Simulation summary

* monoclinic HfO2 (P21/c), Au on Hf's site, net spin 0 μB at charge +1 and 1 μB at charge 0, in a metastable form at charge 0: DD-r2SCAN (remark: one charge is never the lowest (negative U); such values missed their lab check) vertical optical emission energy, conduction band to defect, charge +1 before capture 3.20 eV, vertical absorption energy for exciting an electron from the defect at charge 0 to the conduction band 5.86 eV